DFT results

Calculations on orthorhombic MgN₂Si (+2% uniaxial deformation along [100]) with DFT-PBE yield a distance from N to its farthest first-shell neighbor of 1.784 Å and a mean strain normal to the load axis of -0.500 %. With PBE0@PBE, we obtain for GaAl2P3 in Cm (+3% uniaxial strain along [001]) a calculated direct band gap of 3.182 eV. With PET-OMAD-S (machine-learned potential), we obtain for β-N₄Sn₃ in P6₃/m (remark: without LO-TO splitting) a highest phonon wavenumber at q = 0 (without LO–TO splitting) of 755 cm⁻¹. Calculations on O₆Sr₂TiV in P4/mmm with PET-OMat-S (machine-learned potential) yield a V/N of 12.1 Å³/atom. Calculations on a sheet of NiO (-0.75% biaxial strain in its plane) with DFT (LDA) yield a work function of 5.35 eV. Calculations on Ga₃NP₂ in Cmc2₁ (+2.4% uniaxial deformation along [001]) with vdW-DF-cx yield a calculated band gap of 1.23 eV. Calculations on Hf₂O₆PbSr in Pmm2 with DFT-PBEsol (remark: doubtful) yield an average electron effective mass of 1.11 m_e. With DFT-PBEsol, we obtain for CdHgSTe in P3m1 (+1.6% biaxial strain in the (0001) plane) a V/N of 30.2 Å³/atom.